First-principles data

Ba1 Pb1 Te2 (I4_1/amd, tetragonal), (001) slab / r2SCAN+rVV10 / surface energy σ: 0.34 J m-2
Cu9 O24 Ta8 (C2/m, monoclinic), (11-2) slab / r²SCAN / surface energy σ: 0.76 J m-2
Ba2 O5 Sc2 (P4/mmm, tetragonal), (102) slab / r²SCAN / surface energy σ: 0.64 J m-2
Ca7 O48 Pt1 Ta16 (I4/mmm, tetragonal), (112) slab / r²SCAN / surface energy σ: 1.28 J m-2
Pt4 Th3 (R-3, rhombohedral), (14-50) slab / r²SCAN / surface energy σ: 1.25 J m-2
Al2 Ca3 O12 Te2 (P1, triclinic), (1-11) slab / r²SCAN (remark: may be polar) / surface energy σ: 1.51 J m-2
Ba1 Ca1 Sn1 (Pnma, orthorhombic), (100) slab / r²SCAN / surface energy σ: 0.57 J m-2
Hg10 Pb1 Ru1 S8 Se4 (P1, triclinic), (010) slab / r2SCAN+rVV10 (remark: may be polar) / surface energy σ: 0.42 J m-2
AgCo2O4 (P2/m), (102) surface / r²SCAN / surface energy σ: 0.85 J m-2
Ir1 Si1 Te1 (C2/c, monoclinic), (101) slab / r2SCAN+rVV10 / surface energy σ: 1.40 J m-2
Al7 Cu1 Zr4 (P-3m1, trigonal), (01-13) slab / r²SCAN / surface energy σ: 1.87 J m-2
In1 Rh12 Sb10 Se13 (P1, triclinic), (-111) slab / r2SCAN+rVV10 / surface energy σ: 1.16 J m-2
KNbTe2 (P63/mmc), (0001) surface / r2SCAN+rVV10 / surface energy σ: 0.59 J m-2
Pd5 Tl3 (Pmma, orthorhombic), (031) slab / r²SCAN / surface energy σ: 0.98 J m-2
C1 Ir2 W3 Zn1 (Fd-3m, cubic), (211) slab / PBEsol / surface energy σ: 2.57 J m-2
niobium phosphide (I4_1md, tetragonal), (112) slab / r²SCAN / surface energy σ: 2.21 J m-2